When the (001) surface of Rb3VSe3S in Pnma (slab: large) is calculated with the study of adsorption in HSE06 (starting from r2SCAN+rVV10's structures), the hybrid-DFT (HSE06) adsorption energy for *H is -0.14 eV.